crystal	space group	system	expt.	functional	remark	electron effective mass [m0]
HfSiO4	P21/c	-	-	r2SCAN	-	1.37
ordered ZnS0.75Se0.25	P3m1, trigonal	-2% biaxial strain in the (0001) plane	-	PBE	-	0.15
Cd2ZnTe3	Imm2, orthorhombic	-	-	r2SCAN	-	0.10
InGa2P3	R3, rhombohedral	at 3 GPa	-	revPBE	-	0.11
CsO3Br	R3m	-	-	PBE	-	1.04
Cu2CdSiSe4	I-4	-	-	PBEsol	-	0.06
glaserite-type K3NaCr2O8	-	-	-	LDA	doubtful	4.71
tetragonal zirconia	-	-3% biaxial strain in the (100) plane	-	mBJ	-	0.97
InSbS3	C2/m, monoclinic	-	-	PBEsol	-	0.36
MgZnO2	P3m1	-	-	PBE	-	0.26
4H-silicon carbide	-	-	electron mass = 0.36 m_e (4H, 300 K)	PBEsol	-	0.35
GeSiO4	Cmmm	+1.6% uniaxial strain along [100]	-	revPBE+D3(BJ)	-	0.34
AgAu3S2	C2/m, monoclinic	-	-	PBE	doubtful: the gap is so narrow that the bands may be inverted	0.31
InAlB2N4	Pm, monoclinic	-	-	PBE	-	0.32
RbMg4ScAs4	P2/m, monoclinic	+2% biaxial strain in the (001) plane	-	PBE	doubtful	0.42
half-Heusler lithium zinc arsenide	F-43m, cubic	-	-	PBE	-	0.04